Formula; Symmetry; Case; Method; Result
Al₈Ir₂V; Immm; Si substitutional on Al (Si_Al) (next to 7 Al, 3 Ir and 1 V), 1 in every 32 substituted; DFT-PBEsol; mean density of states in a window of roughly ±0.4 eV centred on EF 0.245 states/eV per atom
MnPd2Ga; I4/mmm; -; DFT-r2SCAN; "mean density of states in a window of roughly ±0.2 eV centred on EF 0.412 states/eV per atom; mean Fermi velocity ⟨vF⟩ 5.803 10⁵ m/s; spin polarisation near the Fermi level -17.60 %; maximum spin magnetic moment on a single atom 4.141 Bohr magnetons"